Computed values

NiPtSr₂ (space group R3m)
functional: r2SCAN+rVV10
maximum ρλ over the transport axes: 53.5 ×10⁻¹⁶ Ω m²